Compound  Symmetry  Case  measured  Functional  Remark  Calculated VBM–CBM gap [eV]
Cu2CdSiS3Se  Cm, no. 8  (010)-oriented surface, 7.7 Å film  -  DFT (PBEsol)  -  1.64
ZrAgZn2  Fm-3m  (110) surface, 11.3 Å film  -  rev-vdW-DF2  -  0.00
YPTe  P21/m, no. 11  -  -  AM05  -  0.00
NiAu6Cu5  Immm, no. 71  (001)-oriented surface, 6.0 Å film  -  r2SCAN meta-GGA  -  0.00
Sn4TeS7  Fmm2, no. 42  -  -  HISS  -  1.43
CaYPt4Sn2  P-6m2, no. 187  -  -  HISS  -  0.00
AISe (AgInSe2)  Pna21, no. 33  (100)-oriented surface, 11.0 Å film  bulk AgInSe2 (chalcopyrite, I-42d): band gap = 1.2 eV (direct)  HSE06 hybrid DFT  -  1.62
zinc orthosilicate (Zn2SiO4)  I-42m, no. 121  (100)-oriented surface, 7.1 Å film  bulk Zn2SiO4 (willemite, R-3): band gap = 5.4 eV  HSE06 hybrid DFT  -  4.31
SrAgBi  R-3m, no. 166  (11-20)-oriented surface, 10.0 Å film  -  optPBE-vdW  -  0.00
In3GaAl2P6  Cm  -  -  HSE06 hybrid DFT  -  2.22
Ba2CaRuFe2O9  P-3m1  -  -  HSEsol  -  0.00
Nb2CuAl3  P63/mmc, no. 194  (10-10)-oriented surface, 13.3 Å film  -  r2SCAN meta-GGA  -  0.00
Ca3CuIn3Si2  P-62m  (10-10) surface, 18.7 Å film  -  DFT (PBEsol)  -  0.00
NbIr2Cu  I4/mmm, no. 139  -  -  r2SCAN meta-GGA  -  0.00
Ba2Zn  I4/mcm, no. 140  -  -  r2SCAN meta-GGA  -  0.00
Ag4Al3  C2/m, no. 12  (110)-oriented surface, 8.3 Å film  -  HSE12s  -  0.00
AgCu3  Imma, no. 74  (001)-oriented surface, 22.1 Å film  -  DFT (PBEsol)  -  0.00
MnPt6Zn5  Cmmm, no. 65  -  -  HSE06 hybrid DFT  not the ground state  0.00
PbAt2  R-3m, no. 166  sheet, 2 layers  -  HISS+SOC  -  1.18
BiSb3Se4Te2  Cm, no. 8  sheet, 1 layer  -  HSE03  -  1.22
Sb2AsS2  C2/m, no. 12  sheet, 3 layers  -  HISS+SOC  -  1.23
CaLa2ZrO6  P21/c, no. 14  (010)-oriented surface, 6.0 Å film  -  DFT-LDA  -  3.05
Ca6HfSe5S3  Fmm2, no. 42  -  -  GW (G0W0 from r²SCAN)  -  3.69
CoPt3Ni2  C2/m, no. 12  (100)-oriented surface, 12.9 Å film  -  optB86b-vdW  -  0.00
LaOH  F-43m  (110) surface, 7.9 Å film  -  r2SCAN meta-GGA  -  3.68
InAlTe2S  Cm, no. 8  -  -  HSE06+D3(BJ)  -  1.06
Mg4PdZn2  -  (0001) film, about 7 Å thick (on the ordered crystal's own axes)  -  HSE06 hybrid DFT  -  0.00
Cu2ZnSiS2Te2  Fmm2, no. 42  -  -  HSE06 hybrid DFT  -  0.99
Sr2PtSn6  P-3m1, no. 164  (0001)-oriented surface, 6.0 Å film  -  r²SCAN+SOC  -  0.00
In8AlGaP6Sb4  C2  -  -  vdW-DF3-opt2  -  0.00
CdHg2Zn2Te5  I-4m2, no. 119  (100)-oriented surface, 6.7 Å film  -  HISS  -  1.98
SrMg2SnSi  I4mm, no. 107  (100)-oriented surface, 4.6 Å film  -  r2SCAN meta-GGA  -  0.00